First-principles data

Compound, Space group, System, Method, Remark, Result
ZrMoS4, P-6m2, "Br substituting for S (next to 3 Zr), 1 in 16", r²SCAN, doubtful, average DOS within approximately ±0.4 eV of the Fermi level 0.253 states/eV per atom
rhombohedral IrSr3NaO6, R-3c, -, PW91, -, average DOS within approximately ±0.4 eV of the Fermi level 0.422 states/eV per atom; spin polarization near EF -47.05 %; maximum local spin moment 1.060 Bohr magnetons
Si4GeC3, P-43m, "neutral Si-on-Ge antisite, 32-atom cell", GGA-PBE, doubtful, average DOS within approximately ±0.4 eV of the Fermi level 0.102 states/eV per atom
hexagonal TiN, P63/mmc, -, GGA-PBEsol, -, average DOS within approximately ±0.4 eV of the Fermi level 0.365 states/eV per atom
hexagonal WSiC2, P63mc, "Ga_Si center, 1 in 8", GGA-PBE, -, average DOS within approximately ±0.4 eV of the Fermi level 0.359 states/eV per atom
orthorhombic Cu7Pd, Pmmm, "Cu_Pd (q = 0) center, 32-atom cell", r²SCAN, -, average DOS within approximately ±0.4 eV of the Fermi level 0.276 states/eV per atom
rhombohedral ordered Zr0.5Ti0.5C, R-3m, "P_C center, 7.14% P", WC, -, average DOS within approximately ±0.4 eV of the Fermi level 0.190 states/eV per atom
famatinite Cu3SbS4, I-42m, -, GGA-PBE, -, average DOS within approximately ±0.4 eV of the Fermi level 0.368 states/eV per atom
Cu4SbAs, P4mm, -, GGA-PBE, -, average DOS within approximately ±0.4 eV of the Fermi level 0.316 states/eV per atom
cubic Cu2Na, Fd-3m, "Zn_Cu center, 1 in 16", GGA-PBEsol, -, average DOS within approximately ±0.4 eV of the Fermi level 0.288 states/eV per atom
Co2CuS4, Fd-3m, -, r²SCAN, -, "average DOS within approximately ±0.4 eV of the Fermi level 0.462 states/eV per atom; energy of mixing ΔE_mix (reference states: Co3S4 and Cu3S4, both in space group Fd-3m) -170.2 meV atom⁻¹"
trigonal NbTaHfC3, P3m1, "vanadium replacing Ta, 1 in 4", SCAN, -, average DOS within approximately ±0.4 eV of the Fermi level 0.299 states/eV per atom
ZrTiSe4, Cmmm, -, GGA-PBE, -, average DOS within approximately ±0.4 eV of the Fermi level 0.254 states/eV per atom
PtHfSe2Te2, -, "Zr_Hf center in a sheet, 1 in 6", LDA, -, average DOS within approximately ±0.4 eV of the Fermi level 0.258 states/eV per atom
hexagonal SiC, P63/mmc, -, SCAN, doubtful, average DOS within approximately ±0.4 eV of the Fermi level 0.075 states/eV per atom
LiAg3, I4/mmm, "Ni substituting for Ag (site 1 of 2), 16.7% Ni", TPSS, -, average DOS within approximately ±0.4 eV of the Fermi level 0.362 states/eV per atom
LiMgPdSn-type CoFeVSi, -, "Co_V (q = 0) center, 32-atom cell", GGA-PBE, -, average DOS within approximately ±0.4 eV of the Fermi level 0.739 states/eV per atom; spin polarization near EF 38.80 %; net μ_spin per cell 15.82 Bohr magnetons; maximum local spin moment 1.342 Bohr magnetons
B1 TaC, -, -, GGA-PBE, doubtful, average DOS within approximately ±0.4 eV of the Fermi level 0.309 states/eV per atom
monoclinic In3Al3S7, Pm, -, r²SCAN, -, average DOS within approximately ±0.4 eV of the Fermi level 0.133 states/eV per atom
TiMgSnTe4, -, "V_Ti (q = 0) center in a sheet, 28-atom cell", GGA-PBE, -, average DOS within approximately ±0.4 eV of the Fermi level 0.424 states/eV per atom
trigonal InCuAgCo, P3m1, -, GGA-PBE, -, average DOS within approximately ±0.4 eV of the Fermi level 0.684 states/eV per atom; spin polarization near EF -40.65 %; maximum local spin moment 1.571 Bohr magnetons
cubic CuTe2, Pa-3, -, optB88-vdW, -, average DOS within approximately ±0.4 eV of the Fermi level 0.621 states/eV per atom
Hf2Zr3VN6, C2, "neutral Zr vacancy (site 1 of 3), 36-atom cell", GGA-PBEsol, -, average DOS within approximately ±0.4 eV of the Fermi level 0.318 states/eV per atom; spin polarization near EF -0.24 %; net μ_spin per cell 2.706 Bohr magnetons; maximum local spin moment 1.081 Bohr magnetons
rock-salt VC, Fm-3m, "B substituting for C, 1 in 16", LDA, -, average DOS within approximately ±0.4 eV of the Fermi level 0.529 states/eV per atom